DFT results

Q: What does ωB97M-V/SMD//B3LYP-D4 give for the second transition state in the aqueous cleavage of the Si-O bond of SiF3-OSi(NH2)3 (a cluster model of silicon oxynitride) by water (3 further explicit waters, in pure water, associative path; at this point: 2 H transfers)?
A: The Si-O Wiberg bond order (bond to the leaving group) is 0.69, the intrinsic atomic orbital charge on the central Si is 2.02 e and the intrinsic atomic orbital charge on the leaving O is -1.01 e.

Q: What does PBE0-D3(BJ)//ωB97X-D3(BJ) give for gaseous Si(OMe)3(O2CH) (name: (formato)trimethoxysilane) (remark: not checked against measurements)?
A: The vertical ionization energy is 10.08 eV and the adiabatic ionization energy is 9.41 eV.

Q: What does transition-state theory on optB88-vdW//r2SCAN+rVV10 give for the reaction Mo(NMe2)4 → C8H23MoN4* + H* (by C-H scission; Mo(NMe2)4 = tetrakis(dimethylamido)molybdenum) at a full inhibitor layer of (dimethylamino)trimethylsilane (bound by SiMe3(NMe2) → SiC5H14N* + ½ H2; 2.0 per nm²) on bare Mo(110) (1.54 nm² cell, gas at 10 Pa) (remark: not checked against measurements; with estimated vibrations)?
A: The Arrhenius activation energy of the reaction from the adsorbed state (250 °C) is 1.31 eV, the log10 of the rate constant of the reaction from the adsorbed state in s⁻¹ (250 °C) is -3.2, the log10 of the reverse rate constant in s⁻¹ (250 °C) is 8.2 and the log10 of the reaction probability per collision (250 °C) is -15.1.

Q: What does binary-encounter-Bethe (BEB) theory on Hartree-Fock orbitals with an ωB97M-V threshold give for gaseous Rh(CO)3(NO) (name: tricarbonyl(nitrosyl)rhodium) (remark: not checked against measurements; its ionization threshold is unsure; Hartree-Fock's electronic state may differ from DFT's)?
A: The peak total electron-impact ionization cross section is 15.2 Å² and the electron energy at the peak of the ionization cross section is 94 eV.